Simulation summary

Mo₃W₂S₆Se₄ (Cm, no. 8) / HISS+SOC (remark: doubtful) / electron effective mass: 0.59 electron masses
Mg3Ga13 (Amm2), Zn substituting for Ga (site 3 of 7), 1 in 26 / r²SCAN / density of states within about 0.4 eV of the Fermi level: 0.339 states/eV per atom
KMnCl3 (P4/mbm), (100) surface, 3.4 Å film / BLYP (remark: not the ground state) / largest spin moment on one atom: 4.648 μB
Hf3ZrMn4Rh4Ge4 (P-43m) / SevenNet-l3i5 (machine-learned potential) / volume: 15 Å³ per atom
Sn₂FeSrBa₂O₉ (P3m1, no. 156) / r²SCAN / density of states within about 0.4 eV of the Fermi level: 0.096 states/eV per atom / spin polarisation near the Fermi level: 96.07 % / largest spin moment on one atom: 3.444 μB
Ir₂SrP₂ (P3₂, no. 145) / M06-SX / computed widest gap near the Fermi level: 0.966 eV / computed gap between filled and empty levels: 0.966 eV
Bi₂Pd₃S₂ (I2₁3, no. 199), neutral Pd-on-Bi antisite defect, 28-site supercell / r²SCAN / mean outward shift of the defect site's first shell of neighbours: 0.040 Å / largest shift of a host atom: 0.071 Å
AuAgS₂ (P2₁/c, no. 14) / PBEsol / shear modulus (Hill average): 14.21 GPa / Young's modulus (Hill average): 38.37 GPa / Poisson's ratio (Hill average): 0.350